Calculated properties

Compound, Space group, Case, Method, Remark, Result, lab value
KNaPRb, P6₃mc, -, LC-ωPBE, -, calculated bandgap energy 5.16 eV, -
MgNi₄Zn₃, P4/mmm, -, MACE-MPA-0 (machine-learned potential), -, C44 96.23 GPa; Poisson's ratio from the Hill-averaged bulk and shear moduli 0.326; polycrystalline P-wave velocity 5.053 km/s; vt (polycrystal) 2.570 km/s; Debye temperature from elastic wave velocities 369.2 K, -
TiNiSi2, P4/mmm, -, GGA-PBEsol, -, frequency of the lowest Γ-point optical mode (negative values denote imaginary frequencies) 61.76 1/cm, -
HfSSe₇Sn₃, Cm, -, rVV10, -, G_VRH 15.57 GPa; VRH Young's modulus 40.19 GPa; Poisson's ratio from the Hill-averaged bulk and shear moduli 0.290, -
MoRu₈, I4/mmm, -, r2SCAN meta-GGA, -, ΔHf 0.10 eV/atom, -
SiTe, Cmc2₁, -, HSE06 hybrid DFT, -, calculated bandgap energy 0.85 eV, "SiTe (amorphous): optical gap 1.24 eV (mobility edge to mobility edge transition, pump-probe reflectivity)"
In3GaP2As2, Cmm2, -, HSE06 hybrid DFT, -, cell volume per atom 25.6 Å³ per atom, -
Au₂Sc₂Zn₃, C2/m, under biaxial strain of +1.2% in the (100) plane, r2SCAN meta-GGA, -, cell volume per atom 17.8 Å³ per atom, -
BiCaIn₂, P4/mmm, -, AM05, doubtful, Fermi velocity averaged over the Fermi surface 7.544 10⁵ m/s, -
NbNiTa, Fmmm, -, HSE06 hybrid DFT, -, cell volume per atom 15.4 Å³ per atom, -
CoCuIn, I4mm, under an applied pressure of 8 GPa, HISS, -, N(E) within ~0.2 eV of EF 0.224 states/eV per atom; Fermi velocity averaged over the Fermi surface 9.784 10⁵ m/s, -
AgAuK₂Se₂, P6̄m2, -, GGA-PBEsol, without LO-TO splitting, highest optical phonon frequency at Γ 166 1/cm, -